First-principles data

| formula | space group | case | experiment | functional | remark | result |
|---|---|---|---|---|---|---|
| MgO | - | - | - | HSE06 | or more | minimum vertical separation between the two lowest conduction bands near the CBM (HSE06) 3 eV; minimum vertical separation between the two lowest conduction bands near the CBM (HSE06, up to 5 eV) 5.00 eV |
| NaBa8Cu3As7O32S | P1, no. 1 | - | - | HSE06, on the structure from r2SCAN+U, of the electrons alone, at long wavelengths | - | index of refraction 1.647; birefringence 0.038 |
| Y2S3 | Fddd, no. 70 | - | Y2S3 (P21/m): formation enthalpy = -1180 kJ/mol (298 K) | r2SCANh | - | formation energy per atom -2.44 eV atom⁻¹ |
| ZnGeMoO6 | Pbcn, no. 60 | - | - | HSE06 | - | formation energy per atom -1.67 eV atom⁻¹ |
| Zn3Sr3Te2O12 | Ia-3d, no. 230 | - | - | HSE06 | - | theoretical direct gap E_g^dir 4.14 eV |
| inverse Heusler CoFe2Si | F-43m, no. 216 | (111) slab | - | r2SCAN | - | γ_surf 2.56 J/m2 |
| Li7AsO2 | Fd-3m | (110) surface | - | r2SCAN | - | γ_surf 0.31 J/m2 |
| Mg11LiKO10F4 | P-3m1, no. 164 | - | - | r2SCAN | - | formation energy per atom -3.07 eV atom⁻¹ |
| Y4Ca2O4TeF6 | I4/mmm, no. 139 | - | - | G0W0@r2SCAN (with r2SCAN's spin-orbit coupling added) | - | theoretical smallest direct gap from G0W0 with spin-orbit coupling 3.75 eV; smallest vertical gap minus band gap by single-shot GW including spin-orbit effects 1.24 eV |
| Al2Te3 | Cc | - | - | r2SCAN | - | r2SCAN electronic dielectric constant 7.29 |
| Li31MnO8SeCl15 | P2 | neutral Li vacancy | - | r2SCAN | - | vacancy formation energy of the least electronegative element 2.67 eV; vacancy-induced Δμ_tot -1 μB |
| AlPbSbO6 | P312, no. 149 | - | - | r2SCAN+rVV10 | - | formation energy per atom -1.67 eV atom⁻¹ |
| Hf2YO5Cl | P21/c, no. 14 | - | - | r2SCAN+rVV10 | - | ρ 7.73 g/cm³; decomposition energy (negative if stable) 30 meV atom⁻¹; crystal binding energy relative to isolated atoms 7.41 eV atom⁻¹ |
| Sn2InS6 | P-3m1, no. 164 | - | - | r2SCAN+rVV10 | - | bulk modulus B_0 32 GPa |
| TaVBC | Cmcm | - | - | PBEsol | - | volume per atom 10.0 Å3/atom |
| Ti2Au2AgNaO6 | C2/m, no. 12 | - | - | r2SCAN | - | ρ 7.68 g/cm³; decomposition energy (negative if stable) 11 meV atom⁻¹; crystal binding energy relative to isolated atoms 5.08 eV atom⁻¹ |